Calculations on the point defect V_N in Sr3GaN3 (space group P63/m) (growth conditions most conducive to defect formation) with r2SCAN with HSE06 band edges (remark: further charges may be stable) yield an E_f(q = +3, EF = E_VBM) of -1.75 eV, an E_f(q = +2, EF = E_VBM) of -1.75 eV, an E_f(q = +1, EF = E_VBM) of -1.22 eV and an E_f(q = 0, EF = E_VBM) of 0.18 eV. With r2SCAN with HSE06 band edges, we obtain for the point defect F_O in BaZnP2O7 (space group P-1) (2i site, fractional coordinates 0.3, 0.65, 0.43, growth regime where this defect forms most readily) an E_f(q = +1, EF = E_VBM) of -2.67 eV, an E_f(q = 0, EF = E_VBM) of 2.56 eV and an E_f(q = -1, EF = E_VBM) of 6.20 eV. Calculations on Cu on Sr's site in SrCuScS3 (space group Cmcm) (in the growth that favours it most) with r2SCAN with HSE06 band edges yield an E_f(q = 0, EF = E_VBM) of 1.11 eV and an E_f(q = -1, EF = E_VBM) of 1.14 eV. Calculations on O vacancy in NaW2O5(AsO4) (space group P212121) (site 4a at 0.1 0.75 0.2, in the growth that favours it most) with r2SCAN with HSE06 band edges (remark: further charges may be stable) yield an E_f(q = +2, EF = E_VBM) of -3.58 eV and an E_f(q = 0, EF = E_VBM) of 1.17 eV. With r2SCAN with HSE06 band edges, we obtain for the point defect Mg_Al in GaAl3P4 (space group P-43m) (growth conditions most conducive to defect formation) (remark: further charges may be stable) an E_f(q = +1, EF = E_VBM) of 2.50 eV and an E_f(q = -1, EF = E_VBM) of 1.86 eV. Calculations on the point defect S_i in CaCu2S2 (space group P-3m1) (growth conditions most conducive to defect formation) with r2SCAN with HSE06 band edges (remark: further charges may be stable) yield an E_f(q = 0, EF = E_VBM) of 2.83 eV, an E_f(q = -1, EF = E_VBM) of 4.78 eV and an E_f(q = -2, EF = E_VBM) of 6.43 eV. Calculations on the point defect Al_Sn in Sr4Hf3SnO12 (space group P-1) (growth conditions most conducive to defect formation) with r2SCAN with HSE06 band edges (remark: further charges may be stable) yield an E_f(q = 0, EF = E_VBM) of 1.61 eV and an E_f(q = -1, EF = E_VBM) of 2.69 eV. Calculations on the point defect Si_Al in Sr2Al6O11 (space group Pnnm) (Wyckoff site 8h, x = 0.12, y = 0.29, z = 0.21, growth conditions giving the lowest defect formation energy) with r2SCAN with HSE06 band edges yield an E_f(q = +1, EF = E_VBM) of -3.52 eV and an E_f(q = -1, EF = E_VBM) of 7.29 eV. With r2SCAN with HSE06 band edges, we obtain for Co on Ta's site in AlTaO4 (space group C2/m) (in the growth that favours it most) an E_f(q = +2, EF = E_VBM) of 1.65 eV, an E_f(q = +1, EF = E_VBM) of 2.18 eV, an E_f(q = 0, EF = E_VBM) of 3.39 eV, an E_f(q = -1, EF = E_VBM) of 5.05 eV, an E_f(q = -2, EF = E_VBM) of 7.99 eV and an E_f(q = -3, EF = E_VBM) of 13.15 eV. With r2SCAN with HSE06 band edges, we obtain for the point defect Cl_O in AlSiO3 (space group P-31m) (growth conditions most conducive to defect formation) an E_f(q = +1, EF = E_VBM) of -0.92 eV, an E_f(q = 0, EF = E_VBM) of 3.52 eV and an E_f(q = -1, EF = E_VBM) of 8.52 eV. Calculations on the point defect Si_Ga in Ca2BiGaO6 (space group P21/c) (in equilibrium with the host's decomposition products) with r2SCAN with HSE06 band edges (remark: further charges may be stable) yield an E_f(q = +1, EF = E_VBM) of -0.21 eV and an E_f(q = 0, EF = E_VBM) of 2.51 eV. Calculations on Si on Sb's site in NaBa4Sb3O12 (space group Im-3m) (in the growth that favours it most) with r2SCAN with HSE06 band edges (remark: further charges may be stable) yield an E_f(q = +1, EF = E_VBM) of 1.73 eV, an E_f(q = 0, EF = E_VBM) of 2.36 eV and an E_f(q = -1, EF = E_VBM) of 3.74 eV.